Computed values

r2SCAN gives an O atom (bonded to 2 Ga and 2 Zn; 2.80 Å from the defect) at an O vacancy (charge +2; the missing O was bonded to 1 Ga and 3 Zn; nearest metals Zn at 2.1 Å, Ga at 2.3 Å, Zn at 2.5 Å, Zn at 2.7 Å and Zn at 2.9 Å) in a-GaZnO (Ga:Zn = 1:2) (remark: not checked against measurements; a learned potential made the glass; includes a lasting rearrangement of the glass; without the cell's charged background, about 0.2 eV higher per unit of positive charge; with the core hole its sign may differ) an initial-state contribution to the O 1s binding energy shift from the average over O atoms in the defect-free film of 0.08 eV and an initial-state chemical shift of the O 1s XPS binding energy from the same atom's defect-free value of 0.17 eV.
r2SCAN gives an O atom (bonded to 2 Ga and 2 Zn; 3.30 Å from the defect) at an O vacancy holding one H (charge -1; as H on metal; the missing O was bonded to 1 Ga and 2 Zn; nearest metals Ga at 1.7 Å, Zn at 2.0 Å, Zn at 2.3 Å, Zn at 2.8 Å and Ga at 3.6 Å) in a-GaZnO (Ga:Zn = 1:1) (remark: not checked against measurements; a learned potential made the glass; it may ionize in a larger cell; metals trap two of the electrons; without the cell's charged background, about 0.2 eV higher per unit of positive charge; with the core hole its sign may differ) an initial-state contribution to the O 1s binding energy shift from the average over O atoms in the defect-free film of 0.17 eV and an initial-state chemical shift of the O 1s XPS binding energy from the same atom's defect-free value of 0.30 eV.
r2SCAN gives an O atom (bonded to 4 Zn; 3.99 Å from the defect) at interstitial H (charge +1; as a hydroxyl; nearest metals Zn at 2.4 Å, Zn at 2.4 Å, Zn at 2.6 Å, Ga at 2.8 Å and Zn at 2.8 Å) in amorphous In-Ga-Zn-O (In:Ga:Zn = 1:3:6) (remark: not checked against measurements; a learned potential made the glass; includes a lasting rearrangement of the glass; without the cell's charged background, about 0.2 eV higher per unit of positive charge; with the core hole its sign may differ) an initial-state contribution to the O 1s binding energy shift from the average over O atoms in the defect-free film of 0.10 eV and an initial-state chemical shift of the O 1s XPS binding energy from the same atom's defect-free value of -0.07 eV.
r2SCAN gives an O atom (bonded to 2 In and 1 Ga; 3.95 Å from the defect) at interstitial H (charge -1; as a hydroxyl; nearest metals Ga at 2.3 Å, In at 2.4 Å, Ga at 2.6 Å, In at 2.6 Å and In at 3.4 Å) in amorphous In-Ga oxide (In:Ga = 3:1) (remark: not checked against measurements; a learned potential made the glass; it may ionize in a larger cell; metals trap two of the electrons, and in HSE06 such forms are almost never as stable as charge +1; without the cell's charged background, about 0.2 eV higher per unit of positive charge; with the core hole its sign may differ) an initial-state contribution to the O 1s binding energy shift from the average over O atoms in the defect-free film of 0.07 eV and an initial-state chemical shift of the O 1s XPS binding energy from the same atom's defect-free value of -0.13 eV.
r2SCAN gives an O atom (bonded to 1 In and 4 Zn; 1.98 Å from the defect) at interstitial H (charge +1; as a hydroxyl; nearest metals Zn at 2.4 Å, Zn at 2.5 Å, Zn at 2.5 Å, In at 2.6 Å and Zn at 2.6 Å) in a-InZnO (In:Zn = 1:2) (remark: not checked against measurements; a learned potential made the glass; without the cell's charged background, about 0.2 eV higher per unit of positive charge; with the core hole its sign may differ) an initial-state contribution to the O 1s binding energy shift from the average over O atoms in the defect-free film of 0.19 eV and an initial-state chemical shift of the O 1s XPS binding energy from the same atom's defect-free value of 0.30 eV.
r2SCAN gives an O atom (bonded to 3 Ga; 3.68 Å from the defect) at an O vacancy with two H 2.7 and 4.2 Å away (charge +2; as one H on metal and a hydroxyl; the missing O was bonded to 3 Ga; the metals nearest to the vacant site are Ga at 2.0 Å, Ga at 2.1 Å, Ga at 2.4 Å, Ga at 2.8 Å and Ga at 3.4 Å) in a-GaZnO (Ga:Zn = 5:1) (remark: not checked against measurements; a learned potential made the glass; without the cell's charged background, about 0.2 eV higher per unit of positive charge; with the core hole its sign may differ) an initial-state contribution to the O 1s binding energy shift from the average over O atoms in the defect-free film of 0.29 eV and an initial-state chemical shift of the O 1s XPS binding energy from the same atom's defect-free value of -0.07 eV.
r2SCAN gives an O atom (bonded to 3 In; 2.68 Å from the defect) at an O vacancy (charge +2; the missing O was bonded to 2 In and 2 Zn; nearest metals In at 2.1 Å, Zn at 2.4 Å, In at 2.6 Å, Zn at 2.8 Å and Zn at 2.8 Å) in amorphous In-Ga-Zn-O (In:Ga:Zn = 5:1:3) (remark: not checked against measurements; a learned potential made the glass; includes a lasting rearrangement of the glass; without the cell's charged background, about 0.2 eV higher per unit of positive charge; with the core hole its sign may differ) an initial-state contribution to the O 1s binding energy shift from the average over O atoms in the defect-free film of -0.41 eV and an initial-state chemical shift of the O 1s XPS binding energy from the same atom's defect-free value of 0.17 eV.
r2SCAN predicts that an O atom (bonded to 3 In and 1 Zn; 2.67 Å from the defect) at an O vacancy holding two H (charge +2; as one H on metal and a hydroxyl; the missing O was bonded to 4 In; nearest metals In at 1.9 Å, In at 2.0 Å, In at 2.4 Å, In at 2.6 Å and In at 3.3 Å) in amorphous In-Zn oxide (In:Zn = 2:1) (remark: not checked against measurements; a learned potential made the glass; includes a lasting rearrangement of the glass; without the cell's charged background, about 0.2 eV higher per unit of positive charge; with the core hole its sign may differ) has an initial-state contribution to the O 1s binding energy shift from the average over O atoms in the defect-free film of -0.07 eV and an initial-state chemical shift of the O 1s XPS binding energy from the same atom's defect-free value of 0.08 eV.
r2SCAN gives an O atom (bonded to 1 Ga and 2 Zn; 3.69 Å from the defect) at an O vacancy (charge 0; the missing O was bonded to 1 Ga and 3 Zn; nearest metals Ga at 1.6 Å, Zn at 1.7 Å, Zn at 2.6 Å, Zn at 2.8 Å and Ga at 3.2 Å) in a-GaZnO (Ga:Zn = 1:5) (remark: not checked against measurements; a learned potential made the glass; with the core hole its sign may differ) an initial-state contribution to the O 1s binding energy shift from the average over O atoms in the defect-free film of -0.30 eV and an initial-state chemical shift of the O 1s XPS binding energy from the same atom's defect-free value of -0.11 eV.
r2SCAN predicts that an O atom (bonded to 4 In; 3.85 Å from the defect) at an O vacancy (charge +2; the missing O was bonded to 3 In; nearest metals In at 2.3 Å, In at 2.4 Å, In at 3.3 Å, In at 3.4 Å and In at 4.0 Å) in In2O3 with an amorphous structure (remark: not checked against measurements; a learned potential made the glass; includes a lasting rearrangement of the glass; without the cell's charged background, about 0.2 eV higher per unit of positive charge; with the core hole its sign may differ) has an initial-state contribution to the O 1s binding energy shift from the average over O atoms in the defect-free film of 0.26 eV and an initial-state chemical shift of the O 1s XPS binding energy from the same atom's defect-free value of 0.04 eV.
r2SCAN gives an O atom (bonded to 2 Ga and 1 Zn; 2.57 Å from the defect) at an O vacancy (charge 0; the missing O was bonded to 2 Ga and 2 Zn; nearest metals Zn at 2.1 Å, Ga at 2.2 Å, Ga at 2.2 Å, Zn at 2.3 Å and Ga at 3.5 Å) in a-GaZnO (Ga:Zn = 2:1) (remark: not checked against measurements; a learned potential made the glass; with the core hole its sign may differ) an initial-state contribution to the O 1s binding energy shift from the average over O atoms in the defect-free film of 0.41 eV and an initial-state chemical shift of the O 1s XPS binding energy from the same atom's defect-free value of 0.16 eV.
r2SCAN gives an O atom (bonded to 1 In and 2 Ga; 1.50 Å from the defect) at interstitial H (charge -1; as a hydroxyl; nearest metals Ga at 2.3 Å, Ga at 2.4 Å, In at 2.7 Å, In at 2.8 Å and In at 3.0 Å) in amorphous In-Ga-Zn-O (In:Ga:Zn = 2:3:1) (remark: not checked against measurements; a learned potential made the glass; metals trap two of the electrons, and in HSE06 such forms are almost never as stable as charge +1; includes a lasting rearrangement of the glass; without the cell's charged background, about 0.2 eV higher per unit of positive charge; with the core hole its sign may differ) an initial-state contribution to the O 1s binding energy shift from the average over O atoms in the defect-free film of -0.31 eV and an initial-state chemical shift of the O 1s XPS binding energy from the same atom's defect-free value of 0.47 eV.
r2SCAN predicts that an O atom (bonded to 3 In and 1 Zn; 2.61 Å from the defect) at an O vacancy with one H 2.5 Å away (charge -1; as H on metal; the missing O was bonded to 2 In and 2 Zn; the metals nearest to the vacant site are In at 1.6 Å, In at 1.9 Å, In at 2.5 Å, Zn at 2.5 Å and Zn at 2.8 Å) in amorphous In-Ga-Zn-O (In:Ga:Zn = 5:1:6) (remark: not checked against measurements; a learned potential made the glass; it may ionize in a larger cell; metals trap two of the electrons, and in HSE06 such forms are almost never as stable as charge +1; includes a lasting rearrangement of the glass; without the cell's charged background, about 0.2 eV higher per unit of positive charge; with the core hole its sign may differ) has an initial-state contribution to the O 1s binding energy shift from the average over O atoms in the defect-free film of 0.26 eV and an initial-state chemical shift of the O 1s XPS binding energy from the same atom's defect-free value of 0.24 eV.
r2SCAN predicts that an O atom (bonded to 3 In and 1 Zn; 3.93 Å from the defect) at an O vacancy holding one H (charge +1; as H on metal; the missing O was bonded to 4 In; nearest metals In at 2.0 Å, In at 2.4 Å, In at 2.4 Å, In at 2.9 Å and In at 3.4 Å) in a-InZnO (In:Zn = 5:1) (remark: not checked against measurements; a learned potential made the glass; without the cell's charged background, about 0.2 eV higher per unit of positive charge; with the core hole its sign may differ) has an initial-state contribution to the O 1s binding energy shift from the average over O atoms in the defect-free film of -0.13 eV and an initial-state chemical shift of the O 1s XPS binding energy from the same atom's defect-free value of 0.07 eV.
r2SCAN gives an O atom (neighbours In at 2.12 Å (which has 4 O), In at 2.13 Å (4 O), In at 2.28 Å (6 O), In at 2.40 Å (6 O); 2.31 Å from the defect) at an O vacancy (charge +2; the missing O was bonded to 2 In and 2 Zn; nearest metals Zn at 2.1 Å, In at 2.2 Å, In at 2.4 Å, Zn at 3.1 Å and In at 3.8 Å) in amorphous In-Ga-Zn-O (In:Ga:Zn = 3:1:1) (remark: not checked against measurements; a learned potential made the glass; without the cell's charged background, about 0.2 eV higher per unit of positive charge; with the core hole its sign may differ) an initial-state contribution to the O 1s binding energy shift from the average over O atoms in the defect-free film of 1.04 eV and an initial-state chemical shift of the O 1s XPS binding energy from the same atom's defect-free value of 0.93 eV.
r2SCAN gives an O atom (bonded to 3 Ga; 3.04 Å from the defect) at an O vacancy (charge 0; the missing O was bonded to 3 Ga; nearest metals Ga at 1.4 Å, Ga at 1.5 Å, Ga at 2.3 Å, Ga at 3.3 Å and Ga at 3.3 Å) in amorphous Ga2O3 (remark: not checked against measurements; a learned potential made the glass; with the core hole its sign may differ) an initial-state contribution to the O 1s binding energy shift from the average over O atoms in the defect-free film of 0.87 eV and an initial-state chemical shift of the O 1s XPS binding energy from the same atom's defect-free value of 0.28 eV.
r2SCAN predicts that an O atom (bonded to 3 In; 2.78 Å from the defect) at an O vacancy holding two H (charge 0; as two H on metals; the missing O was bonded to 4 In; nearest metals In at 2.1 Å, In at 2.2 Å, In at 2.3 Å, In at 2.4 Å and Ga at 3.2 Å) in amorphous In-Ga-Zn-O (In:Ga:Zn = 4:1:1) (remark: not checked against measurements; a learned potential made the glass; with the core hole its sign may differ) has an initial-state contribution to the O 1s binding energy shift from the average over O atoms in the defect-free film of -0.41 eV and an initial-state chemical shift of the O 1s XPS binding energy from the same atom's defect-free value of 0.28 eV.
r2SCAN gives an O atom (bonded to 1 In, 1 Ga and 1 Zn; 3.05 Å from the defect) at an O vacancy holding one H (charge +1; as H on metal; the missing O was bonded to 2 In and 1 Ga; nearest metals Ga at 1.9 Å, In at 2.3 Å, In at 2.3 Å, Zn at 3.0 Å and In at 3.7 Å) in amorphous In-Ga-Zn-O (In:Ga:Zn = 1:2:1) (remark: not checked against measurements; a learned potential made the glass; without the cell's charged background, about 0.2 eV higher per unit of positive charge; with the core hole its sign may differ) an initial-state contribution to the O 1s binding energy shift from the average over O atoms in the defect-free film of -0.17 eV and an initial-state chemical shift of the O 1s XPS binding energy from the same atom's defect-free value of 0.17 eV.
r2SCAN gives an O atom (bonded to 2 Ga and 1 Zn; 3.95 Å from the defect) at an O vacancy holding one H (charge -1; as H on metal; the missing O was bonded to 3 Ga and 1 Zn; nearest metals Ga at 1.5 Å, Ga at 1.8 Å, Zn at 2.2 Å, Ga at 2.4 Å and Zn at 3.4 Å) in amorphous In-Ga-Zn-O (In:Ga:Zn = 1:4:1) (remark: not checked against measurements; a learned potential made the glass; it may ionize in a larger cell; metals trap two of the electrons, and in HSE06 such forms are almost never as stable as charge +1; without the cell's charged background, about 0.2 eV higher per unit of positive charge; with the core hole its sign may differ) an initial-state contribution to the O 1s binding energy shift from the average over O atoms in the defect-free film of -0.27 eV and an initial-state chemical shift of the O 1s XPS binding energy from the same atom's defect-free value of -0.05 eV.
r2SCAN gives an O atom (bonded to 1 In and 3 Zn; 3.11 Å from the defect) at interstitial H (charge -1; as H on metal; nearest metals Zn at 1.6 Å, Zn at 1.9 Å, Ga at 2.5 Å, Zn at 2.6 Å and Ga at 3.0 Å) in amorphous In-Ga-Zn-O (In:Ga:Zn = 1:1:2) (remark: not checked against measurements; a learned potential made the glass; usually not the lowest form at this charge; without the cell's charged background, about 0.2 eV higher per unit of positive charge; with the core hole its sign may differ) an initial-state contribution to the O 1s binding energy shift from the average over O atoms in the defect-free film of -0.08 eV and an initial-state chemical shift of the O 1s XPS binding energy from the same atom's defect-free value of 0.09 eV.
r2SCAN gives an O atom (bonded to 1 Ga and 2 Zn; 2.66 Å from the defect) at an O vacancy holding one H (charge +1; as H on metal; the missing O was bonded to 2 Ga and 2 Zn; nearest metals Zn at 1.7 Å, Ga at 1.9 Å, Ga at 2.3 Å, Zn at 2.4 Å and Ga at 3.4 Å) in amorphous In-Ga-Zn-O (In:Ga:Zn = 1:3:2) (remark: not checked against measurements; a learned potential made the glass; without the cell's charged background, about 0.2 eV higher per unit of positive charge; with the core hole its sign may differ) an initial-state contribution to the O 1s binding energy shift from the average over O atoms in the defect-free film of 0.10 eV and an initial-state chemical shift of the O 1s XPS binding energy from the same atom's defect-free value of -0.20 eV.
r2SCAN predicts that an O atom (bonded to 3 In and 1 Zn; 3.87 Å from the defect) at an O vacancy holding one H (charge +1; as H on metal; the missing O was bonded to 1 In and 2 Zn; nearest metals Zn at 1.9 Å, Zn at 2.0 Å, In at 2.1 Å, In at 3.3 Å and Ga at 3.4 Å) in amorphous In-Ga-Zn-O (In:Ga:Zn = 3:1:2) (remark: not checked against measurements; a learned potential made the glass; without the cell's charged background, about 0.2 eV higher per unit of positive charge; with the core hole its sign may differ) has an initial-state contribution to the O 1s binding energy shift from the average over O atoms in the defect-free film of -0.36 eV and an initial-state chemical shift of the O 1s XPS binding energy from the same atom's defect-free value of 0.03 eV.
r2SCAN predicts that an O atom (neighbours Ga at 1.85 Å (which has 4 O), In at 2.22 Å (6 O), In at 2.33 Å (6 O), In at 2.38 Å (6 O)) in amorphous In-Ga oxide (In:Ga = 2:1) (defect-free, quenched sample 7) (remark: not checked against measurements; a learned potential made the glass) has an initial-state contribution to the O 1s binding energy shift from the average over O atoms in the defect-free film of 0.63 eV.
r2SCAN gives an O atom (neighbours Ga at 1.86 Å (which has 4 O), Ga at 1.94 Å (5 O), Zn at 2.05 Å (5 O), In at 2.36 Å (6 O); 2.26 Å from the defect) at an O vacancy (charge +2; the missing O was bonded to 1 In, 2 Ga and 1 Zn; nearest metals In at 2.3 Å, Ga at 2.3 Å, Ga at 2.4 Å, Zn at 2.9 Å and Ga at 3.0 Å) in amorphous In-Ga-Zn-O (In:Ga:Zn = 3:2:1) (remark: not checked against measurements; a learned potential made the glass; without the cell's charged background, about 0.2 eV higher per unit of positive charge; with the core hole its sign may differ) an initial-state contribution to the O 1s binding energy shift from the average over O atoms in the defect-free film of 0.51 eV and an initial-state chemical shift of the O 1s XPS binding energy from the same atom's defect-free value of 0.43 eV.
r2SCAN predicts that an O atom (bonded to 1 Ga and 3 Zn; 2.88 Å from the defect) at an O vacancy with one H 3.2 Å away (charge -1; as H on metal; the missing O was bonded to 1 In, 1 Ga and 2 Zn; the metals nearest to the vacant site are Ga at 1.5 Å, In at 1.9 Å, Zn at 2.2 Å, In at 3.0 Å and In at 3.6 Å) in amorphous In-Ga-Zn-O (In:Ga:Zn = 2:1:2) (remark: not checked against measurements; a learned potential made the glass; metals trap two of the electrons, and in HSE06 such forms are almost never as stable as charge +1; without the cell's charged background, about 0.2 eV higher per unit of positive charge; with the core hole its sign may differ) has an initial-state contribution to the O 1s binding energy shift from the average over O atoms in the defect-free film of 0.34 eV and an initial-state chemical shift of the O 1s XPS binding energy from the same atom's defect-free value of 0.11 eV.
r2SCAN gives an O atom (bonded to 3 Ga; 3.81 Å from the defect) at an O vacancy holding two H (charge +2; as one H on metal and a hydroxyl; the missing O was bonded to 1 In and 2 Ga; nearest metals Ga at 1.8 Å, Ga at 1.9 Å, In at 2.3 Å, Ga at 3.1 Å and Ga at 3.3 Å) in a-InGaO (In:Ga = 1:5) (remark: not checked against measurements; a learned potential made the glass; without the cell's charged background, about 0.2 eV higher per unit of positive charge; with the core hole its sign may differ) an initial-state contribution to the O 1s binding energy shift from the average over O atoms in the defect-free film of 0.42 eV and an initial-state chemical shift of the O 1s XPS binding energy from the same atom's defect-free value of 0.18 eV.
r2SCAN gives an O atom (bonded to 2 In and 2 Ga; 2.65 Å from the defect) at interstitial H (charge +1; as a hydroxyl; nearest metals In at 2.5 Å, Ga at 2.5 Å, Ga at 2.7 Å, Ga at 3.1 Å and Ga at 3.1 Å) in a-InGaO (In:Ga = 1:1) (remark: not checked against measurements; a learned potential made the glass; includes a lasting rearrangement of the glass; without the cell's charged background, about 0.2 eV higher per unit of positive charge; with the core hole its sign may differ) an initial-state contribution to the O 1s binding energy shift from the average over O atoms in the defect-free film of 0.26 eV and an initial-state chemical shift of the O 1s XPS binding energy from the same atom's defect-free value of 0.11 eV.
r2SCAN predicts that an O atom (bonded to 1 In and 2 Ga; 2.91 Å from the defect) at interstitial H (charge -1; as a hydroxyl; nearest metals Ga at 2.5 Å, Ga at 2.6 Å, In at 2.8 Å, In at 3.0 Å and In at 3.1 Å) in a-InGaO (In:Ga = 1:2) (remark: not checked against measurements; a learned potential made the glass; metals trap two of the electrons, and in HSE06 such forms are almost never as stable as charge +1; includes a lasting rearrangement of the glass; without the cell's charged background, about 0.2 eV higher per unit of positive charge; with the core hole its sign may differ) has an initial-state contribution to the O 1s binding energy shift from the average over O atoms in the defect-free film of -0.34 eV and an initial-state chemical shift of the O 1s XPS binding energy from the same atom's defect-free value of -0.24 eV.
r2SCAN gives an O atom (bonded to 1 In and 4 Zn; 3.63 Å from the defect) at an O vacancy holding one H (charge +1; as H on metal; the missing O was bonded to 2 In and 2 Zn; nearest metals Zn at 1.9 Å, In at 2.2 Å, In at 2.4 Å, Zn at 2.7 Å and Zn at 3.6 Å) in amorphous In-Zn oxide (In:Zn = 1:5) (remark: not checked against measurements; a learned potential made the glass; without the cell's charged background, about 0.2 eV higher per unit of positive charge; with the core hole its sign may differ) an initial-state contribution to the O 1s binding energy shift from the average over O atoms in the defect-free film of 0.06 eV and an initial-state chemical shift of the O 1s XPS binding energy from the same atom's defect-free value of 0.05 eV.